DFT results

- first-order saddle point for N diffusion into the ferromagnetic Ni(111) surface, the least strongly bound of 4.2 N/nm² adsorbed atoms (2 per cell), the others staying on the surface, on the path between its preferred site in the top 2.15 Å and its preferred site 2.15 to 4.3 Å below the surface: rev-vdW-DF2 frozen-host vibration frequency of the nitrogen atom for the softer of its two modes transverse to the path 776 cm^-1, higher of the two N vibrational frequencies perpendicular to the path (host atoms fixed) 793 cm^-1